Simulation summary

Within r2SCAN, Sr₃Ge₂Si₂ (Immm, orthorhombic) is found to have a width of the photon-energy range with hyperbolic dispersion of 0.00 eV and an absorptive part ε_2 of the interband dielectric function averaged from 800 to 2500 nm of 17.

Within r2SCAN, Mg₇In₅ (C2/m, monoclinic) is found to have a width of the photon-energy range with hyperbolic dispersion of 0.00 eV and an absorptive part ε_2 of the interband dielectric function averaged from 800 to 2500 nm of 84.

Within r2SCAN, Mg5Cu (C2/m) is found to have a width of the photon-energy range with hyperbolic dispersion of 0.00 eV and an absorptive part ε_2 of the interband dielectric function averaged from 800 to 2500 nm of 58.

BaMg₄Zn₂ (Cmmm, orthorhombic) was studied in r2SCAN, where its width of the photon-energy range with hyperbolic dispersion equals 0.00 eV and its absorptive part ε_2 of the interband dielectric function averaged from 800 to 2500 nm equals 37.

CaGa2Al4 (Cmmm) was studied in r2SCAN, where its width of the photon-energy range with hyperbolic dispersion equals 0.00 eV and its absorptive part ε_2 of the interband dielectric function averaged from 800 to 2500 nm equals 37.

CrFeNi (I4mm) was studied in r2SCAN, where its width of the photon-energy range with hyperbolic dispersion equals 0.00 eV and its absorptive part ε_2 of the interband dielectric function averaged from 800 to 2500 nm equals 38.

ZrPd (Cmcm, orthorhombic) was studied in r2SCAN, where its width of the photon-energy range with hyperbolic dispersion equals 0.00 eV and its absorptive part ε_2 of the interband dielectric function averaged from 800 to 2500 nm equals 43.

Within r2SCAN, LaY3Cu2 (P4/mmm) is found to have a width of the photon-energy range with hyperbolic dispersion of 0.00 eV and an absorptive part ε_2 of the interband dielectric function averaged from 800 to 2500 nm of 38.

Within r2SCAN, FeCoIr (I4mm) is found to have a width of the photon-energy range with hyperbolic dispersion of 0.00 eV and an absorptive part ε_2 of the interband dielectric function averaged from 800 to 2500 nm of 34.

Within r2SCAN, La₂Ni₃CuGa₄ (P4̄m2, tetragonal) is found to have a width of the photon-energy range with hyperbolic dispersion of 0.00 eV and an absorptive part ε_2 of the interband dielectric function averaged from 800 to 2500 nm of 38.

LaNi₉Si₄ (I4/mcm, tetragonal) was studied in r2SCAN, where its width of the photon-energy range with hyperbolic dispersion equals 0.00 eV and its absorptive part ε_2 of the interband dielectric function averaged from 800 to 2500 nm equals 45.

PdAu₃Bi₄ (Pmm2, orthorhombic) was studied in r2SCAN, where its width of the photon-energy range with hyperbolic dispersion equals 0.00 eV and its absorptive part ε_2 of the interband dielectric function averaged from 800 to 2500 nm equals 43.

Ba₂AgZn₄In₃ (P4̄m2, tetragonal) was studied in r2SCAN, where its width of the photon-energy range with hyperbolic dispersion equals 0.00 eV and its absorptive part ε_2 of the interband dielectric function averaged from 800 to 2500 nm equals 35.

Within r2SCAN, CuAl2Se4 (P-42m) is found to have a width of the photon-energy range with hyperbolic dispersion of 0.60 eV and an absorptive part ε_2 of the interband dielectric function averaged from 800 to 2500 nm of 2.4.

La₃Rh₈Sn (R3m, rhombohedral) was studied in r2SCAN, where its width of the photon-energy range with hyperbolic dispersion equals 0.00 eV and its absorptive part ε_2 of the interband dielectric function averaged from 800 to 2500 nm equals 55.

Within r2SCAN, Y6Pd2Al (Immm) is found to have a width of the photon-energy range with hyperbolic dispersion of 0.00 eV and an absorptive part ε_2 of the interband dielectric function averaged from 800 to 2500 nm of 39.

Within r2SCAN, Hf₃Zr₂Ni₂ (C2/m, monoclinic) is found to have a width of the photon-energy range with hyperbolic dispersion of 0.00 eV and an absorptive part ε_2 of the interband dielectric function averaged from 800 to 2500 nm of 43.

Within r2SCAN+rVV10, SrCaPdAl (R3m, rhombohedral) is found to have a width of the photon-energy range with hyperbolic dispersion of 0.00 eV and an absorptive part ε_2 of the interband dielectric function averaged from 800 to 2500 nm of 19.

Within r2SCAN, YNi₃Al₂ (P6/mmm, hexagonal) is found to have a width of the photon-energy range with hyperbolic dispersion of 0.00 eV and an absorptive part ε_2 of the interband dielectric function averaged from 800 to 2500 nm of 39.

Within r2SCAN, Ca4RhAu2 (R-3m) is found to have a width of the photon-energy range with hyperbolic dispersion of 0.00 eV and an absorptive part ε_2 of the interband dielectric function averaged from 800 to 2500 nm of 40.

YbPtAl (Pnma, orthorhombic) was studied in r2SCAN, where its width of the photon-energy range with hyperbolic dispersion equals 0.00 eV and its absorptive part ε_2 of the interband dielectric function averaged from 800 to 2500 nm equals 47.

Within r2SCAN, Y₂Ga₃ (Fdd2, orthorhombic) is found to have a width of the photon-energy range with hyperbolic dispersion of 0.00 eV and an absorptive part ε_2 of the interband dielectric function averaged from 800 to 2500 nm of 35.

Mg6AgZn2 (P-3m1) was studied in r2SCAN, where its width of the photon-energy range with hyperbolic dispersion equals 0.00 eV and its absorptive part ε_2 of the interband dielectric function averaged from 800 to 2500 nm equals 66.

MoRuRhIr (Pmmm, orthorhombic) was studied in r2SCAN, where its width of the photon-energy range with hyperbolic dispersion equals 0.00 eV and its absorptive part ε_2 of the interband dielectric function averaged from 800 to 2500 nm equals 80.